Computed values

According to r2SCAN meta-GGA, HgCd2SSe2 (P3m1, trigonal) has an electron effective mass of 0.05 m_e. According to PET-MAD-S 1.6 (machine-learned potential), ZrAl7 (Fm-3m) (remark: without LO-TO splitting) has a highest zone-center phonon of 324 cm-1. According to rev-vdW-DF2, Ti2Mo (Cmcm) has a calculated band gap of 0.00 eV. At the optB88-vdW level, CaAl2P2 (R-3m, rhombohedral) (remark: doubtful: the gap is so narrow that the bands may be inverted) shows an electron effective mass of 0.37 m_e. According to HSE06 hybrid DFT, MnHfCl6 (R-3, rhombohedral) has a formation energy of -1.81 eV/atom. At the r2SCAN+rVV10 level, H2Pb2SOI2 (Cm, monoclinic) shows an electron effective mass of 0.36 m_e. According to DSH, KInO2 (P63/mmc) (+2% biaxial strain in the (11-20) plane) has a calculated band gap of 4.94 eV. According to PET-OMat-S (machine-learned potential), Ba3SrAg4Se6 (Cm, monoclinic) (remark: without LO-TO splitting) has a highest zone-center phonon of 163 cm-1. According to DFT (PBEsol), L21 GdPd2In has a lowest optical phonon at the zone centre (negative if imaginary) of 73.24 cm⁻¹. According to SevenNet-0 (machine-learned potential), KLiS (P-6m2, hexagonal) has a shear modulus (Hill average) of 17.13 GPa, a Young's modulus (Hill average) of 41.99 GPa, an elastic constant C11 of 59.24 GPa, an elastic constant C12 of 18.59 GPa, an elastic constant C13 of 5.95 GPa and an elastic constant C33 of 52.64 GPa. According to DFT-LDA, NbSnS2Se2 (P-6m2, hexagonal) (at p = 1.5 GPa) has a density of states within about 0.2 eV of the Fermi level of 0.555 states/eV per atom. According to DFT (PBEsol), Fe3Al2Si (P4/mmm, tetragonal) (remark: doubtful: it relaxed to a cell whose proportions differ from the given one's by over 8%) has a bulk modulus of 212 GPa.